Computed values

We ran HSE on the Na-Zn compound Na4Zn [I4/mmm] and found that its lowest optical phonon frequency at Γ (imaginary shown as negative) is 50.80 cm⁻¹.

When KRbMg2Bi2 [P4mm] is calculated with AM05, the computed band gap is 0.41 eV.

We ran PET-OMAD-S (machine-learned potential) on the cesium calcium cadmium selenide Cs2CaCd2Se4 [C2/m] (-1% biaxial strain in the (010) plane) and found that its energy difference ΔE with respect to the unstrained lattice is 0.887 meV atom⁻¹ and its mean in-plane stress (negative in compression) is -0.467 GPa.

We ran AM05 on the silver zirconium chloride Ag2ZrCl6 [R-3] and found that its V/N is 26.2 Å3/atom.

When the copper hafnium telluride Cu4HfTe4 [I-42m] is calculated with GGA-PBEsol, the lowest optical phonon frequency at Γ (imaginary shown as negative) is 60.67 cm⁻¹.

We ran OFR2 on the Ti-Mo-Ir compound Ti4MoIr3 [I4/mmm] (remark: doubtful: it includes the strain energy of another functional's geometry) and found that its ΔE_f is -0.82 eV atom⁻¹.

When the Rh-Ag-Cu compound RhAgCu4 [P4/mmm] is calculated with LDA, the computed band gap is 0.00 eV.

We ran GGA-PBEsol on Al2 Ga3 N2 Sb3 [R3m] and found that its lowest optical phonon frequency at Γ (imaginary shown as negative) is 29.72 cm⁻¹.